Simulation summary

Within DFT-r2SCAN, rhombohedral AlNiPdBa (R3m, rhombohedral) is found to have a mean atomic volume of 23 Å^3/atom.
ZnCdHfO4 (Amm2) was studied in DFT (LDA) (remark: doubtful), where its hole effective mass (harmonic mean over directions) equals 1.694 m0.
orthorhombic Al<sub>3</sub>PtNbTi (Amm2, orthorhombic) was studied in DFT-r2SCAN, where its E<sub>f</sub> equals -0.7 eV atom⁻¹.
Within DFT-PBEsol, rhombohedral ZnNa<sub>3</sub>F<sub>6</sub> (R3, rhombohedral) is found to have a bulk modulus K of 45 GPa.
Within MS1, Mg2AlGa3O8 (R-3m) is found to have a mean atomic volume of 10 Å^3/atom.
monoclinic Sr<sub>2</sub>CP<sub>2</sub>ClBr (Cm, monoclinic) was studied in DFT-HSE06, where its calculated min. direct gap equals 2.344 eV.
trigonal Al<sub>2</sub>Fe<sub>3</sub>Si (P-3m1, trigonal) was studied in r²SCAN+SOC, where its mean density of states in a window of roughly ±0.2 eV centred on E<sub>F</sub> equals 0.758 states/eV per atom, its largest atomic spin magnetic moment equals 0.620 Bohr magnetons and its largest magnitude of the atomic orbital moment μ<sub>L</sub> equals 0.027 Bohr magnetons.
ThTeF2 (Pmmn) (-2.4% uniaxial strain along [001], other dimensions held) was studied in DFT-HSE06, where its frequency of the lowest Γ-point optical mode (negative values denote imaginary frequencies) equals 66.16 1/cm.
Hf2TiSe4Te2 (C2/m) was studied in vdW-DF3-opt2, where its mean atomic volume equals 26 Å^3/atom.
Within DFT-HSE06, rhombohedral Zn<sub>3</sub>CdS<sub>2</sub>Te<sub>2</sub> (R3m, rhombohedral) is found to have a calculated energy band gap of 0.7 eV.
Within DFT-r2SCAN, NaIF6 (R-3) is found to have an E<sub>f</sub> of -1.9 eV atom⁻¹.
Within AFQMC, monoclinic AgCNS (Cm, monoclinic) is found to have a cohesion energy of 4.305 eV atom⁻¹.
TiAl3-type Pt<sub>3</sub>Ta was studied in DFT-PBEsol, where its E<sub>f</sub> equals -0.7 eV atom⁻¹.
monoclinic InSc<sub>3</sub>Sr<sub>2</sub>O<sub>8</sub> (Cm, monoclinic) ((100) in-plane biaxial strain of +2.25%, no out-of-plane cell relaxation) was studied in DFT-HSE06, where its calculated min. direct gap equals 4.811 eV, its elastic strain energy equals 13.58 meV atom⁻¹ and its ⟨σ<sub>∥</sub>⟩ (tension positive) equals 7.210 GPa.
tetragonal RhFeBaP<sub>2</sub> (I-4m2, tetragonal) was studied in PET-OMat-S (machine-learned potential), where its frequency of the lowest Γ-point optical mode (negative values denote imaginary frequencies) equals 82.17 1/cm.
Y2ZnGa3Al4 (P-4m2) was studied in DFT-r2SCAN, where its E<sub>f</sub> equals -0.4 eV atom⁻¹.
Within DFT (LDA), orthorhombic Mg<sub>2</sub>Cd<sub>3</sub>Te<sub>5</sub> (Imm2, orthorhombic) is found to have a mean atomic volume of 33 Å^3/atom.
tetragonal NiVBaP<sub>2</sub> (I-4m2, tetragonal) ((110) in-plane biaxial strain of +1.6%, no out-of-plane cell relaxation) was studied in vdW-DF-cx, where its mean density of states in a window of roughly ±0.2 eV centred on E<sub>F</sub> equals 0.453 states/eV per atom, its spin polarisation in the vicinity of the Fermi level equals 50.56 % and its largest atomic spin magnetic moment equals 0.872 Bohr magnetons.
hexagonal Al<sub>2</sub>Ni<sub>4</sub>ZrY (P-6m2, hexagonal) was studied in PET-OMat-S (machine-learned potential), where its G<sub>H</sub> equals 51.90 GPa, its Hill Young's modulus E<sub>H</sub> equals 135.6 GPa, its second-order elastic constant C<sub>11</sub> equals 204.7 GPa, its second-order elastic constant C<sub>12</sub> equals 94.66 GPa, its second-order elastic constant C<sub>13</sub> equals 72.92 GPa and its second-order elastic constant C<sub>33</sub> equals 170.7 GPa.
Within DFT-PBEsol, tetragonal AgAcOSe (P4/nmm, tetragonal) (+1% equibiaxial strain in (110)) is found to have an elastic strain energy of 1.533 meV atom⁻¹ and a ⟨σ<sub>∥</sub>⟩ (tension positive) of 1.186 GPa.
Within DFT-PBEsol, rhombohedral Al<sub>7</sub>P<sub>3</sub>As<sub>2</sub>Sb<sub>2</sub> (R3m, rhombohedral) is found to have a bulk modulus K of 70 GPa.
rhombohedral NiPt<sub>3</sub>Hf<sub>4</sub>Ge<sub>4</sub> (R3m, rhombohedral) was studied in DFT-HSE06, where its calculated energy band gap equals 1.1 eV.
Within DFT-PBEsol, rhombohedral Mo<sub>2</sub>NbTaC<sub>3</sub> (R3m, rhombohedral) is found to have a frequency of the lowest Γ-point optical mode (negative values denote imaginary frequencies) of 82.98 1/cm, a phonon-limited in-plane resistivity ρ<sub>ab</sub> at 300 K of 39.05 uOhm cm, a phonon-induced electrical resistivity in the c direction at 300 K of 75.37 uOhm cm, an electron-phonon mass enhancement parameter λ of 0.806 and an electronic MFP λ<sub>e</sub> (T = 300 K) of 2.659 nm.
Within DFT-HSE06, NaMg2Cd2P3 (R-3m) is found to have an E<sub>f</sub> of -0.5 eV atom⁻¹.
Within DFT-PBEsol, ZrTaZn (Imma) (remark: without LO-TO splitting) is found to have a highest-frequency Γ mode without LO–TO splitting of 263 1/cm.
beta-HfMo2O8 (C2/c) was studied in DFT-HSE06, where its calculated energy band gap equals 4.4 eV.
monoclinic SnSi<sub>3</sub> (Cm, monoclinic) (+3% equibiaxial strain in (001)) was studied in DFT (LDA) (remark: without LO-TO splitting), where its highest-frequency Γ mode without LO–TO splitting equals 468 1/cm.
Within DFT-PBEsol, KCu2BiCl6 (R-3) is found to have an average electron effective mass of 0.70 m0.
Within evGW0@r²SCAN, tetragonal Mg<sub>2</sub>GeSiN<sub>4</sub> (I-4, tetragonal) is found to have a calculated energy band gap of 5.0 eV.
tetragonal Cs<sub>2</sub>O<sub>8</sub>IBr (I-4m2, tetragonal) ((001) in-plane biaxial strain of +1.5%, no out-of-plane cell relaxation) was studied in DFT (LDA), where its elastic strain energy equals 1.542 meV atom⁻¹ and its ⟨σ<sub>∥</sub>⟩ (tension positive) equals 0.790 GPa.
Within GAM, tetragonal TlLi<sub>2</sub>SbO<sub>4</sub> (I-42m, tetragonal) is found to have a frequency of the lowest Γ-point optical mode (negative values denote imaginary frequencies) of 75.15 1/cm, a mean high-frequency relative permittivity of 4.123, an orientationally averaged refractive index in the long-wavelength limit of 2.031 and an optical anisotropy Δn (n<sub>e</sub> − n<sub>o</sub>) of -0.057.
Within DFT-PBEsol, ottemannite (Sn<sub>2</sub>S<sub>3</sub>) (Pnma, orthorhombic) (uniaxially strained by +1.5% along [010], zero transverse strain) (remark: without LO-TO splitting) is found to have a highest-frequency Γ mode without LO–TO splitting of 307 1/cm.